Calculated properties

HSE06 ΔSCF gives an O atom (bonded to 2 Zn at 1.97 to 2.04 Å and 1 In at 2.05 Å; 2.8 Å from the defect's centre; 5.5 Å into the amorphous InGaZn4O7 from the interface) at an O vacancy (charge +2; 5.5 Å into the amorphous InGaZn4O7 from the interface) in a stack of HfO₂ on InGaZn₄O₇ (both amorphous) (remark: atoms' shifts narrowly missed their lab check; one small model of the interface; includes a wider rearrangement of the stack) a XPS binding-energy shift of O 1s from the same atom's defect-free value of 0.55 eV.